Simulation summary

| Formula | Case | Theory | Remark | Result |
|---|---|---|---|---|
| isolated Be⁰–Cr⁰ atom pair | pair energy minus the sum of the isolated-atom energies, lowest state found | scalar-relativistic LDA | not checked against measurements | interaction energy at a separation of 0.07 Å 12032.3 eV; interaction energy at a separation of 0.1 Å 7088.0 eV; interaction energy at a separation of 0.125 Å 4980.5 eV; interaction energy at a separation of 0.15 Å 3675.8 eV; interaction energy at a separation of 0.2 Å 2172.0 eV; interaction energy at a separation of 0.25 Å 1362.0 eV |
| O3≡Si• dangling bond near the SiO₂/Si₀.₇₅Ge₀.₂₅(001) interface, with the Si₀.₇₅Ge₀.₂₅ pseudomorphically strained to Si | 3.6 Å into the amorphous SiO2 from interface 2, total charge 0, reaction: Si-H + HF → Si-F + H2 | HSE06 + transition-state theory with a kT/h prefactor | one path at one site in one model; the products have a lower arrangement; not checked against measurements | zero-point-corrected log10 of the reverse reaction rate in s⁻¹ at 125 °C -20.3; zero-point-corrected log10 of the reverse reaction rate in s⁻¹ at 400 °C -6.5 |
| Sb adatom on free-standing monolayer GaS | - | rev-vdW-DF2 | such values missed their lab check | transition level ε(2+/+) measured from the VBM -0.68 eV; transition level ε(2+/+) measured down from the CBM 3.11 eV; absolute (+2/+1) transition level (vacuum level = 0) -7.13 eV; transition level ε(+/0) measured from the VBM 1.06 eV; transition level ε(+/0) measured down from the CBM 1.37 eV; absolute (+1/0) transition level (vacuum level = 0) -5.39 eV |
| rhombohedral perovskite AlLaO₃ | Cl replacing O (ClO), each chemical potential set to the energy per atom of the pure element | r²SCAN with HSE06 band edges | not converged with the cell's size; not checked against measurements | defect formation energy at mid-gap 4.35 eV; energetically most favorable charge state, Fermi level halfway between VBM and CBM 1 e |